Calculated properties

| formula | symmetry | theory | remark | formation enthalpy [eV per atom] |
|---|---|---|---|---|
| ZrTe3Se | Ama2, No. 40 | HSE06 | - | -0.73 |
| CrRh | Pmma | LAK | doubtful: it includes the strain energy of another functional's geometry | 0.33 |
| Ba2GaSe4 | P21/c | rev-vdW-DF2 | doubtful: it includes the strain energy of another functional's geometry | -1.47 |
| Sc4AsSb2Bi | P2/m, No. 10 | MACE-MPA-0 (machine-learned potential) | - | -0.95 |
| Nb2W5 | R-3m, No. 166 | r2SCAN | - | -0.06 |
| V8CrTa | C2/m, No. 12 | HSE06 | - | 0.10 |
| V4Pd3Pt | Fmm2, No. 42 | r2SCAN | - | -0.28 |
| TaNbInB | P-3m1 | MACE-MPA-0 (machine-learned potential) | - | -0.34 |